optB88-vdW//rev-vdW-DF2 predicts that the dissociation of adsorbed HCHO into adsorbed CH2 and O on CO-precovered Ru(0001) (9.8 CO per nm²) (1.02 nm² surface supercell) (remark: the same calculation in rev-vdW-DF2 missed its lab check on clean surfaces' barriers) has a forward activation barrier from the adsorbed reactant of 1.13 eV, a reverse activation energy relative to the separately adsorbed products of 1.76 eV and a transition-state energy relative to that on the clean surface, both referenced to the gas phase of 0.49 eV.